DFT results

Crystal, Space group, System, Method, Remark, Result
monoclinic Co1 Ge2 Ru3 Si2, Pm, -, MACE-MPA-0 (machine-learned potential), without LO-TO splitting, maximum zone-center phonon frequency (no LO-TO splitting) 339 cm^-1
tin selenide SnSe, -, "sheet, +1% equibiaxial in-plane strain", PET-OMat-S (machine-learned potential), -, lowest Γ-point phonon frequency excluding acoustic modes (imaginary reported as negative) 47.17 cm^-1